Fe1 Ga1 Mn2 N1 in #12 by r²SCAN -> volume 12.0 Å^3/atom
Br2 I1 Rb1 Zn1 in #11 by r²SCAN+rVV10 -> volume 36.6 Å^3/atom
In3 Se8 Ti1 Y3 in #166 by r²SCAN+rVV10 -> volume 27.9 Å^3/atom
PbVTeO6 in P-31c by r²SCAN -> volume 13.8 Å^3/atom
Hf2 Zr1 in #139 by r²SCAN -> volume 22.7 Å^3/atom
Y2CoRu in Fm-3m by r²SCAN -> volume 19.7 Å^3/atom
Rb3NaZn2H8 in P-3m1 by r²SCAN -> volume 17.0 Å^3/atom
MgCr2O2(PO4)2 in P1 by r²SCAN+U -> volume 11.0 Å^3/atom
As1 Ho1 O1 Zn1 in #129 by r²SCAN -> volume 16.9 Å^3/atom
Br6 Ga2 Ra1 in #146 by r²SCAN+rVV10 -> volume 36.1 Å^3/atom
Ag8 F6 Se1 in #148 by r²SCAN -> volume 16.4 Å^3/atom
K2Ag2BaCl6 in C2/m by r²SCAN+rVV10 -> volume 30.9 Å^3/atom